Computed values

According to r²SCAN, substitutional vanadium on the Ta site (site 1 of 3) in 4Ha-TaSe2 (1/12 substitution) (remark: doubtful: the cells may be in different spin or electronic states, so their differences needn't come from the stated change) has a mean density of states in a window of roughly ±0.4 eV centred on EF of 0.369 states/eV per atom, a spin polarization near the Fermi level of 1.33 % and a total magnetization of the cell of 0.779 μ_B. At the LDA level, Nb2IrAl3 in P63/mmc shows a mean density of states in a window of roughly ±0.4 eV centred on EF of 0.542 states/eV per atom. According to HSE, Zr4Ti2NbN7 in R-3m, #166 has a mean density of states in a window of roughly ±0.4 eV centred on EF of 0.310 states/eV per atom. At the GGA-PBEsol level, a neutral Ge vacancy (site 1 of 6) in Sn3Ge3Si in P1 (42-atom cell) shows a mean density of states in a window of roughly ±0.4 eV centred on EF of 0.209 states/eV per atom. At the GGA-PBEsol level, a neutral Pd-on-Ga antisite (site 1 of 3) in Ba2Pt3PdGa4 in C222 (30-atom cell) shows a mean density of states in a window of roughly ±0.4 eV centred on EF of 0.508 states/eV per atom. According to GGA-PBEsol, a Sn_V center in B2 VRu in Pm-3m, #221 (1/16 substitution) (remark: doubtful) has a mean density of states in a window of roughly ±0.4 eV centred on EF of 1.489 states/eV per atom. According to r2SCAN+SOC, Bi substituting for Pd in MoSi2-type Ti2Pd in I4/mmm (1 in 9) has a mean density of states in a window of roughly ±0.4 eV centred on EF of 0.779 states/eV per atom. According to r2SCAN+rVV10, Cu substituting for Ga in Ba3Ga2Si4 in C2/m (1 in 6) has a mean density of states in a window of roughly ±0.4 eV centred on EF of 0.387 states/eV per atom. According to rVV10, an In_Sb center in MnRhSb in F-43m, #216 (1/8 substitution) has a mean density of states in a window of roughly ±0.4 eV centred on EF of 0.706 states/eV per atom, a spin polarization near the Fermi level of 3.78 %, a total magnetization of the cell of 26.96 μ_B and a maximum local spin moment of 3.671 μ_B. At the AM05 level, Ag substituting for Cu (13-fold site) in TaCu3 in P4/mmm (1 in 24) shows a mean density of states in a window of roughly ±0.4 eV centred on EF of 0.604 states/eV per atom. According to HSE12s, Pb substituting for Ge in Ti2Ge in I4/mmm (1 in 10) has a mean density of states in a window of roughly ±0.4 eV centred on EF of 0.788 states/eV per atom. At the HSE06+D3(BJ) level, a N_S center (site 1 of 2) in 4Hb-TaS2 (1/24 substitution) shows a mean density of states in a window of roughly ±0.4 eV centred on EF of 0.401 states/eV per atom. According to HSE, Co2NiAl3 in P4/mmm, #123 has a mean density of states in a window of roughly ±0.4 eV centred on EF of 0.332 states/eV per atom. According to HSE, W2Mo3N5 in P-6m2, #187 has a mean density of states in a window of roughly ±0.4 eV centred on EF of 0.464 states/eV per atom. According to GAM, a Se_S center (site 1 of 2) in Sc6Ge2PS3 in P-1, #2 (1/9 substitution) has a mean density of states in a window of roughly ±0.4 eV centred on EF of 0.291 states/eV per atom. At the GGA-PBEsol level, a neutral H interstitial in TiTaAl4 in Cmcm (36-atom cell) shows a mean density of states in a window of roughly ±0.4 eV centred on EF of 0.450 states/eV per atom.